DFT results

Compound, System, Method, Sn-O distance at the transition state (a bond that the reaction forms) [Å], H-O distance at the transition state (a bond that the reaction forms) [Å], H-N distance at the transition state (a bond that the reaction forms) [Å], "O-H distance at the transition state (a bond that the reaction breaks, shorter of two) [Å]", "O-H distance at the transition state (a bond that the reaction breaks, longer of two) [Å]", Sn-N distance at the transition state (a bond that the reaction breaks) [Å]
OH-terminated α-cristobalite SiO2(101) with 4.9 OH nm⁻² as single silanols, "reaction O-Sn(iPr)(NMe2)2* + H2O → O-Sn(iPr)(NMe2)(OH)* + HNMe2 (co-reactant's ligand exchange; following O-H* + Sn(iPr)(NMe2)3 → O-Sn(iPr)(NMe2)2* + HNMe2; the grafted Sn is bonded to one O of the surface), cell area 1.63 nm²", r²SCAN+rVV10, 2.58, 1.55, 1.32, 1.02, 1.16, 2.12